First-principles data

Task: estimate the DFT (PBE) result for the (100) surface of Zr2N in P42/mnm (8.1 Å film) (remark: doubtful: it includes the strain energy of another functional's geometry).
Answer: E_surf 2.4 J m⁻²